DFT results

Al2SiTe (space group I-42d, tetragonal); r²SCAN with the gap of HSE06, with independent particles; maximum refractive index over all polarization directions at a wavelength of 1550 nm 3.12
Ga4Te3S (space group P63mc, hexagonal); r²SCAN+rVV10 with the gap of HSE06, with independent particles; maximum refractive index over all polarization directions at a wavelength of 1550 nm 3.01
zinc-blende ZnSe (space group F-43m); r²SCAN with the gap of HSE06, with independent particles; maximum refractive index over all polarization directions at a wavelength of 1550 nm 2.48
ZnAlBS4 (space group I-4, tetragonal); r²SCAN+rVV10 with the gap of HSE06, with independent particles; maximum refractive index over all polarization directions at a wavelength of 1550 nm 2.29